Simulation summary

When the reaction of Si(NH2)F2-N(SiH3)2 (Si3N4 cluster model) with two HF in water to break the Si–N bond (associative route in 1 M pre-associated etchant with 3 extra explicit solvent waters) is calculated with r²SCAN-D4/SMD//B3LYP-D4 (remark: this method missed its lab check), the Gibbs free energy of association of the separated reactants into the reactant complex at 25 °C is 31.3 kJ/mol, the relative free energy ΔG of the adduct IM1 at 25 °C (separated reactants taken as zero) is -36.8 kJ/mol, the Gibbs free energy ΔG at 25 °C of the second transition state, in which the Si–F bond forms and hydrogen is transferred, referenced to infinitely separated reactants is -30.0 kJ/mol, the ΔG(IM2) relative to isolated reactants (adduct, T = 25 °C) is -62.6 kJ/mol, the TS3 Gibbs energy vs. free reactants (2 H transfers, 25 °C) is -56.3 kJ/mol and the Gibbs energy ΔG at 25 °C of the third intermediate (an adduct) referenced to infinitely separated reactants is -97.6 kJ/mol.